We ran harmonic transition-state theory on rev-vdW-DF2 on the reaction SiClN(C(CH3)(NCH3))(CH3)* → Me-amd* + SiCl* on Sc/Si-terminated ScSi(010) (axes c < a < b) (Me-amd: N,N'-dimethylacetamidinate) (remark: this method missed its lab check on barriers; the barrier may be far too high, as the path may not begin at the reactant's lowest pose) and found that its log10 of the forward rate constant in s⁻¹ at 200 °C is 6.6, its log10 of the forward rate constant in s⁻¹ at 300 °C is 7.8 and its log10 of the forward rate constant in s⁻¹ at 400 °C is 8.6.
When the reaction chd* → cyclo[CH2CHCHCHCHCH]* + H* on Rh(111) precovered with 1.9 (Cp) per nm² (1.57 nm² cell, chd: 1,3-cyclohexadiene) is calculated with harmonic transition-state theory on RPBE//rev-vdW-DF2 (remark: may be too fast, as any rise to the separated fragments isn't counted), the log10 of the forward rate constant in s⁻¹ at 200 °C is 9.1, the log10 of the forward rate constant in s⁻¹ at 300 °C is 9.8 and the log10 of the forward rate constant in s⁻¹ at 400 °C is 10.3.
We ran harmonic transition-state theory on rev-vdW-DF2 on the reaction Mo((CH3)3CN)2Cl2* → Mo((CH3)3CN)Cl2* + (CH3)3CN* on Mo(110) precovered with 6.8 Cl per nm² (1.75 nm² cell) (remark: this method missed its lab check on clean surfaces' barriers; a ligand has nearly left the adsorbed molecule; may be too fast, as any rise to the separated fragments isn't counted) and found that its log10 of the forward rate constant in s⁻¹ at 200 °C is 4.7, its log10 of the forward rate constant in s⁻¹ at 300 °C is 6.0 and its log10 of the forward rate constant in s⁻¹ at 400 °C is 7.0.
We ran harmonic transition-state theory on optB88-vdW//rev-vdW-DF2 on the reaction Ir(CH2CHCHCH2)(Cp)* + O* → Ir(CH2CHCHCH)(Cp)* + OH* on Ir(100) (remark: the same calculation in rev-vdW-DF2 missed its lab check on barriers; the path may rise further; a lower path, on which other bonds change too, may exist; only an estimate, as no saddle converged) and found that its log10 k_fwd (s⁻¹ per site, unit coverages) at 200 °C is 7.2, its log10 k_fwd (s⁻¹ per site, unit coverages) at 300 °C is 8.1, its log10 k_fwd (s⁻¹ per site, unit coverages) at 400 °C is 8.7 and its lg(k_rev/s⁻¹) at 300 °C, site-normalised, unit coverages is -23.6.
We ran harmonic transition-state theory on RPBE//rev-vdW-DF2 on the reaction AlCl4* → AlCl3* + Cl* on Al/Ru-terminated RuAl(110) and found that its log10 of the forward rate constant in s⁻¹ at 200 °C is 9.0, its log10 of the forward rate constant in s⁻¹ at 300 °C is 9.6, its log10 of the forward rate constant in s⁻¹ at 400 °C is 10.0 and its lg(k_rev/s⁻¹) at 300 °C, site-normalised, unit coverages is 6.0.
When the reaction CH2CCH* → CHCCH* + H* on N/Ti-terminated TiN(100) is calculated with harmonic transition-state theory on RPBE//rev-vdW-DF2, the log10 of the forward rate constant in s⁻¹ at 200 °C is -7.1, the log10 of the forward rate constant in s⁻¹ at 300 °C is -3.6, the log10 of the forward rate constant in s⁻¹ at 400 °C is -1.2 and the lg(k_rev/s⁻¹) at 300 °C, site-normalised, unit coverages is 6.7.
When the reaction ZrCpCl* → ZrCl* + (Cp)* on Al-terminated D023-ZrAl3(110) is calculated with harmonic transition-state theory on rev-vdW-DF2 (remark: this method missed its lab check on barriers; a much lower path may exist; DFT didn't follow the whole path), the log10 of the forward rate constant in s⁻¹ at 200 °C is -4.5, the log10 of the forward rate constant in s⁻¹ at 300 °C is -1.3, the log10 of the forward rate constant in s⁻¹ at 400 °C is 0.9 and the lg(k_rev/s⁻¹) at 300 °C, site-normalised, unit coverages is 7.4.
We ran harmonic transition-state theory on rev-vdW-DF2 on the reaction Ru(EtCp)(dmpd)* → Ru(EtCp)* + dmpd* on Ru(10-15) precovered with 1.2 (EtCp) per nm² (1.69 nm² cell, dmpd: 2,4-dimethylpentadienyl) (remark: this method missed its lab check on clean surfaces' barriers; may be too fast, as any rise to the separated fragments isn't counted) and found that its log10 of the forward rate constant in s⁻¹ at 200 °C is 11.5, its log10 of the forward rate constant in s⁻¹ at 300 °C is 11.7, its log10 of the forward rate constant in s⁻¹ at 400 °C is 11.8 and its log10 of the reactive sticking coefficient at 300 °C, neglecting site blocking by the layer is 0.0.